Simulation summary

polar orthorhombic (Pca21) Hf0.5Zr0.5O2 with Y on 9.38% of the cation sites and V on 9.38% of the cation sites, stress-free, one quasi-random Hf13Zr13Y3V3O64 cell by r²SCAN+rVV10 (remark: the polar phase is strongly distorted) => ECN(Y) 6.6, d_mean(Y), bond length 2.268 Å, ECN(Hf) 6.2, d_mean(Hf), bond length 2.109 Å, ECN(Zr) 6.3, d_mean(Zr), bond length 2.130 Å
HfO2 in the tetragonal P42/nmc phase with 6.25% yttrium and 3.12% tungsten substitution on the cation sublattice, fully relaxed, single Hf29Y2WO64 SQS by r²SCAN+rVV10 => ECN(Y) 7.8, d_mean(Y), bond length 2.309 Å, ECN(Hf) 6.6, d_mean(Hf), bond length 2.134 Å, ECN(W) 4.4, d_mean(W), bond length 1.835 Å